DFT results

formula & case & theory & remark & result \\
\hline
the reaction TaH2(NH2)Cp2* → TaH2Cp2* + NH2* on N-terminated ε-TaN(10-11) & - & harmonic transition-state theory on RPBE//rev-vdW-DF2 & an adsorbate's ring lies on the surface, and has nearly left its metal; the barrier may be too low, as DFT didn't follow the whole path & common logarithm of the rate constant of the back reaction in s⁻¹ per site, at 300 °C and unit coverages 0.7 \\
wurtzite gallium nitride & Mn–vacancy defect pair (Mn_Ga–V_Ga), charge +1, spin 2, about C1 symmetry, nucleus: Ga with 4 N at 1.93 to 1.94 Å, 4.53 Å from the atom with the most spin & HSE06 & a state with opposed spins is lower; the ground state is unsure; the isotropic part lacks core polarization & principal value of A(⁶⁹Ga) closest to zero -25.1 MHz; middle principal value of A(⁶⁹Ga) by magnitude -25.6 MHz; principal value of A(⁶⁹Ga) with the greatest magnitude -26.2 MHz \\